Calculated properties

Crystal	Case	Method	Remark	Result
freestanding HfO2 membrane with (101) faces and 8 cation layers, derived from the polar oIII polymorph (Pca2_1)	polar axis: c, cell area: 36 Å², positive face: N replaces O, negative face: H⁺ added, 1 of each per cell	r2SCAN+rVV10	not checked against measurements; sensitive to the arrangement of H; the k-mesh can miss a band edge	surface ionization energy at the positive end of the polarization 6.42 eV; ionization potential of the negatively polarized surface 5.67 eV; EA of the positively polarized surface 2.39 eV; Eea (negatively polarised face) 1.64 eV; calculated energy gap (counting any surface states) 4.03 eV
a free-standing (101) film of 2 cation layers cut from tetragonal (P42/nmc) ZrO2	indexed on a 3.6 × 3.6 × 5.2 Å cell, bare	one-shot HSE06 on r2SCAN+rVV10 orbitals and geometries	not checked against measurements; the k-mesh can miss a band edge	E_vac − E_VBM averaged over both surfaces 7.88 eV; electron affinity referenced to the mean vacuum level of the two surfaces 2.31 eV; calculated energy gap (counting any surface states) 5.58 eV
m-Hf0.5Zr0.5O2 (-101) slab in vacuum (P21/c, 8 cation layers)	Hf and Zr ordered in alternating planes, 1 × (O → NH) per face per 35 Å² surface cell	r2SCAN+rVV10	the same calculation in HSE06 missed its lab check; sensitive to the arrangement of H; the k-mesh can miss a band edge	ionisation potential from the bulk valence band maximum averaged over the two faces 6.35 eV